DFT results

When In_Y in B₆Y [Pm3̄m, cubic] (1/8 substitution) is calculated with r²SCAN+SOC, the N(E) within ~0.4 eV of E_F is 0.106 states/eV per atom.
When C₂Hf₃(112̄0) [R3̄m, rhombohedral] (4.9 Å thin film) is calculated with PBEsol, the specific surface energy is 3.1 J/m2.
When Au₇Cu₂(101̄0) [P6̄2m, hexagonal] (20.0 Å thin film) is calculated with r²SCAN+D3(BJ), the N(E) within ~0.2 eV of E_F is 0.259 states/eV per atom.
We ran HSE12s on V_In⁰ (next to 3 N) in As₂Ga₃In₃N₄ [Cm, monoclinic] (simulation box of 36 atoms) and found that its N(E) within ~0.4 eV of E_F is 0.058 states/eV per atom.
When Cr_V⁰ in Cr₃V [P4/mmm, tetragonal] (simulation box of 32 atoms) is calculated with LDA, the N(E) within ~0.4 eV of E_F is 0.634 states/eV per atom.
We ran HSE12s on CuMg₄Zn(100) [I422, tetragonal] (9.8 Å thin film) (remark: doubtful: it includes the strain energy of another functional's geometry) and found that its specific surface energy is 0.9 J/m2.
When Cr₃N [P312, trigonal] is calculated with MS1, the N(E) within ~0.4 eV of E_F is 0.937 states/eV per atom.
We ran PET-OMAD-S (machine-learned potential) on V_As⁰ in AsGa₂N [R3m, rhombohedral] (28-atom cell, chemical potentials of the pure elements) and found that its formation energy is -0.2 eV.
We ran r2SCAN on Pb₅S₆Sn(010) [C2/m, monoclinic] (12.5 Å thin film) and found that its specific surface energy is 0.3 J/m2.
We ran HISS on Br₅Li₃Tl₂(010) [C2/m, monoclinic] (4.2 Å thin film) (remark: doubtful: it includes the strain energy of another functional's geometry) and found that its specific surface energy is 0.1 J/m2.
When Ge₆Nb₂Ta(001) [C222, orthorhombic] (20.2 Å thin film) is calculated with HSE06 (remark: doubtful: it includes the strain energy of another functional's geometry), the specific surface energy is 2.0 J/m2.
When AgAlAu₂ [P4/mmm, tetragonal] is calculated with LDA (remark: doubtful), the average band velocity magnitude at E_F is 9.737 10⁵ m/s.
When MgMoZr₂(110) [P4/mmm, tetragonal] (7.2 Å thin film) is calculated with PBEsol, the workfunction is 4.1 eV.
We ran SevenNet-0+D3(BJ) (machine-learned potential) on Pb substituting for Sn in Hf3Sn2S2Se8 [P-3m1] (1 in 6) and found that its substitution energy is 1.0 eV.
We ran PBEsol on a film with its surfaces parallel to the (100) planes of Ag₂Pd₅Sc (t_film ≈ 8 Å, surface ∥ parent {110}_tet, Cu replacing the outermost Ag) and found that its N(E) within ~0.2 eV of E_F is 0.612 states/eV per atom.
We ran r²SCAN+D3(BJ) on As_Te in MgTe [R3̄m, rhombohedral] (1/14 substitution) and found that its net spin magnetisation per cell is 1 μB and its largest local spin magnetic moment μ_spin is 0.376 μB.